Simulation summary

compound	symmetry	functional	high-frequency dielectric constant ε∞ (r2SCAN)
SrC4O4	I-4m2, #119	r2SCAN	2.91
BaHI	P4/nmm, #129	r2SCAN	4.15
Mg9Se8I2	P-3m1, #164	r2SCAN	5.43
CsNbMoO6	Cc	r2SCAN	4.61
NbNaO2	P63/mmc, #194	r2SCAN	7.70
Re2Pb5O12	P-1, #2	r2SCAN	4.44
Ca3La2YO12B3	P1, #1	r2SCAN	3.41
HfGaF7	Cmme, #67	r2SCAN	2.42
TlKCl2	I4/mmm, #139	r2SCAN	3.74
ScOCl	P4/nmm	r2SCAN	3.91
AgNa3Cl4	Pm-3m, #221	r2SCAN	2.93
ZrBa2S4	I4/mmm, #139	r2SCAN	6.37